Simulation summary

HSE06-D3(BJ)//r²SCAN+rVV10 with a CCSD(T) cluster correction gives the etch step (*O)3Si(OH) + HF(g) + HF(g) → (*O)3SiF + HF(g) + H2O(g) (HF replacing OH, with a second HF as the proton's relay) on amorphous SiO2 terminated by -OSi(CH₃)₃ at 2.1 nm⁻² and -OH at 2.1 nm⁻² (Si site, reactant r(Si-O) = 1.60, 1.61, 1.62, 1.65 Å, rupture of the 1.62 Å bond, A_cell = 1.45 nm²) (remark: r2SCAN+rVV10 missed its lab check on barriers; one patch of a glass that a learned potential made; one site of one small amorphous model) a reaction barrier measured from the adsorbed initial state of 1.00 eV, an ETS (relative to separated reactants) of 0.06 eV, an Ea,rev (from adsorbed products) of 0.92 eV and a maximum energy increase from any state to any later state along the reaction path, counting desorption of 1.00 eV.
RPBE//r²SCAN+rVV10 gives the reaction O-AlMe2* + H2O → O-AlMe(OH)* + CH4 (co-reactant's ligand exchange; following O-H* + AlMe3 → O-AlMe2* + CH4; the grafted Al is bonded to one O and one OH of the surface) on La2O3 (0001) (hexagonal, hydroxylated, 10.0 OH/nm²) (1.20 nm² surface cell) (remark: r2SCAN+rVV10 missed its lab check on barriers; a higher saddle may lie on the way; the barrier may be largely the molecule's release from another site) an activation energy with respect to the adsorbed reactant of 1.20 eV, a TS energy vs. separated reactants of 0.82 eV and an Ea,rev (from adsorbed products) of 2.30 eV.
rev-vdW-DF2//r²SCAN+rVV10 gives the reaction CH3* → CH2* + H* (decomposition of an adsorbed fragment; the group's H moves to a surface P atom that is three or more bonds from its site, and its C atom bonds to a surface In atom that is two bonds from its site) at two bonded surface atoms (In-CH3 and P-H) on otherwise clean InP(110) surface (1.47 nm² surface cell) (remark: r2SCAN+rVV10 missed its lab check on barriers) an activation barrier of 2.71 eV and an activation energy of the reverse reaction of 0.88 eV.
RPBE//r²SCAN+rVV10 predicts that the etch step *Ga + *NH + HF(g) + H2O(g) → *Ga-F + *NH-H + H2O(g) (HF splitting its H-F bond over Ga and NH, with H2O as the proton's relay) on GaN(10-10), with one OH on each top Ga and one H on each top N (0.99 nm² cell) (remark: not checked against measurements; a higher saddle may lie on the way; other bonds change too; the saddle may be that of another motion) has a reaction barrier measured from the adsorbed initial state of 1.01 eV, an ETS (relative to separated reactants) of 0.56 eV and a reverse barrier height (from an intermediate state) of 1.25 eV.
r²SCAN+rVV10 gives the etch step (*N)3SiF + HF(g) → (*N)2SiF2 + *NH (HF breaking the Si-N back bond, with a neighbouring group of the surface as the proton's relay) on amorphous Si3N4 surface terminated with 4.3 NH2 and 4.3 NH per nm² (reacting Si: initial d(Si-F) = 1.61 Å, d(Si-N) = 1.74, 1.74, 1.75 Å, 1.74 Å bond broken, 1.16 nm² supercell) (remark: this method missed its lab check on barriers; a higher saddle may lie on the way; a proton is already shared or passed in the adsorbed state; its edge-sharing tetrahedra may be unusually reactive; one patch of a glass that a learned potential made; one site of one small amorphous model; the saddle covers only a later part of the step; the surface is metastable, as it has a lower form) a reaction barrier measured from the adsorbed initial state of 1.92 eV.
rev-vdW-DF2//r²SCAN+rVV10 predicts that the etch step HF(g) → F (on 1 Zn) + H (on 1 S), with the surface's Zn-S parted (HF splitting its H-F bond, starting over Zn and S) on bare zinc-blende ZnS(110) (1.22 nm² cell) (remark: not checked against measurements) has a reaction barrier with respect to the adsorbed reactant of 0.85 eV and an ETS relative to the separated reactants of 0.33 eV.
r²SCAN+rVV10 predicts that the etch step (*Ge)(*GeH)GeF2 + F(g) → (*GeH)GeF3 + *Ge• (F• breaking the Ge-Ge back bond; once the site has reacted with 1 HF) on Ge(110) with one H on each top Ge atom (1.36 nm² surface cell) (remark: this method missed its lab check on barriers; no saddle was found; semilocal DFT tends to lower or remove radicals' barriers) has a ΔE‡ relative to the initial state of 0.00 eV.
r²SCAN+rVV10 gives the etch step F2(g) → 2 F (each on 2 Zn) (F2 breaking its F-F bond) on ZnO(10-10) (wurtzite, P6_3mc, clean surface) (1.34 nm² surface cell) (remark: not checked against measurements; no saddle was found) an E_act (measured from the beginning of the reaction pathway) of 0.00 eV.